| Compound | Space group | Theory | Result |
|---|---|---|---|
| SrSmAl4 | F-43m | DFT-r2SCAN | ξ_0 (clean limit, r2SCAN) 2490 nm; λ_L (clean limit, r2SCAN) 58 nm; electron–phonon coupling constant times mean square phonon energy in r2SCAN 179 meV²; logarithmic moment ω_log of the Eliashberg spectral function at the r2SCAN level 17.9 meV |
| ErZn₂ | Imma, orthorhombic | DFT-r2SCAN | ξ_0 (clean limit, r2SCAN) 1426 nm; λ_L (clean limit, r2SCAN) 54 nm; electron–phonon coupling constant times mean square phonon energy in r2SCAN 77 meV²; logarithmic moment ω_log of the Eliashberg spectral function at the r2SCAN level 11.5 meV |
| CaZn₅ | P6/mmm, hexagonal | DFT-r2SCAN | ξ_0 (clean limit, r2SCAN) 1919 nm; λ_L (clean limit, r2SCAN) 38 nm; electron–phonon coupling constant times mean square phonon energy in r2SCAN 99 meV²; logarithmic moment ω_log of the Eliashberg spectral function at the r2SCAN level 12.9 meV |
| Ho₂Sc₃Se₆ | C2/m, monoclinic | DFT-r2SCAN | ξ_0 (clean limit, r2SCAN) 2006 nm; λ_L (clean limit, r2SCAN) 58 nm; electron–phonon coupling constant times mean square phonon energy in r2SCAN 137 meV²; logarithmic moment ω_log of the Eliashberg spectral function at the r2SCAN level 16.0 meV |
| Pt₇Cu | Fm3̄m, cubic | DFT-r2SCAN | ξ_0 (clean limit, r2SCAN) 852 nm; λ_L (clean limit, r2SCAN) 32 nm; electron–phonon coupling constant times mean square phonon energy in r2SCAN 77 meV²; logarithmic moment ω_log of the Eliashberg spectral function at the r2SCAN level 11.5 meV |
| ZrRhCu | Cmcm, orthorhombic | DFT-r2SCAN | ξ_0 (clean limit, r2SCAN) 1059 nm; λ_L (clean limit, r2SCAN) 60 nm; electron–phonon coupling constant times mean square phonon energy in r2SCAN 117 meV²; logarithmic moment ω_log of the Eliashberg spectral function at the r2SCAN level 14.6 meV; depairing current density J_d of the defect-free crystal 2.65 MA/cm² |
| Ti4SiN2 | Cmcm | DFT-r2SCAN | ξ_0 (clean limit, r2SCAN) 483 nm; λ_L (clean limit, r2SCAN) 77 nm; electron–phonon coupling constant times mean square phonon energy in r2SCAN 600 meV²; electron-phonon-coupling-weighted log-average phonon energy 31.2 meV |
| Ti₈C₂N₃ | C2/m, monoclinic | DFT-r2SCAN | ξ_0 (clean limit, r2SCAN) 1171 nm; λ_L (clean limit, r2SCAN) 79 nm; electron–phonon coupling constant times mean square phonon energy in r2SCAN 626 meV²; electron-phonon-coupling-weighted log-average phonon energy 33.5 meV |
| HfNb₅C₄ | C2/m, monoclinic | DFT-r2SCAN | ξ_0 (clean limit, r2SCAN) 1704 nm; λ_L (clean limit, r2SCAN) 76 nm; electron–phonon coupling constant times mean square phonon energy in r2SCAN 541 meV²; logarithmic moment ω_log of the Eliashberg spectral function at the r2SCAN level 23.4 meV; depairing current density J_d of the defect-free crystal 1.04 MA/cm² |
| LaPd₂Al₃ | P6/mmm, hexagonal | DFT-r2SCAN | ξ_0 (clean limit, r2SCAN) 1301 nm; λ_L (clean limit, r2SCAN) 42 nm; electron–phonon coupling constant times mean square phonon energy in r2SCAN 169 meV²; logarithmic moment ω_log of the Eliashberg spectral function at the r2SCAN level 15.8 meV |
| CaAgIn₄ | Cmcm, orthorhombic | DFT-r2SCAN | ξ_0 (clean limit, r2SCAN) 1617 nm; λ_L (clean limit, r2SCAN) 53 nm; electron–phonon coupling constant times mean square phonon energy in r2SCAN 46 meV²; logarithmic moment ω_log of the Eliashberg spectral function at the r2SCAN level 7.1 meV; depairing current density J_d of the defect-free crystal 2.26 MA/cm² |
| CaRhAs₂ | Pnma, orthorhombic | DFT-r2SCAN | ξ_0 (clean limit, r2SCAN) 828 nm; λ_L (clean limit, r2SCAN) 78 nm; electron–phonon coupling constant times mean square phonon energy in r2SCAN 137 meV²; logarithmic moment ω_log of the Eliashberg spectral function at the r2SCAN level 15.1 meV |